{"compound": "Al_Ta substitutional defect at the (10-12) twin boundary in WC-type TaN", "system": "substituting on the most compressed Ta site, one solute atom per 0.69 nm²", "method": "r²SCAN", "remark": "not checked against measurements", "segregation energy relative to a substitutional site in bulk TaN (negative = favorable segregation) [eV]": 0.15}